Computed values

When a near-interfacial C_i defect in the Al2O3-on-4H-SiC(0001) structure (depth 0.6 Å in the amorphous Al2O3 from interface 2 with the C-face (000-1) 4H-SiC, bonds to 1 C and 1 O when charged +2, to 1 Al, 1 C and 1 O when charged -4) is calculated with TASK (remark: one site in one model; one charge is only metastable; includes a wider rearrangement of the stack; the same calculation in HSE06 missed its lab check), the Fermi level above the 4H-SiC VBM at which charge states +2 and 0 have equal formation energy is -0.78 eV and the Fermi level above the 4H-SiC VBM at which charge states +1 and 0 have equal formation energy is -2.07 eV.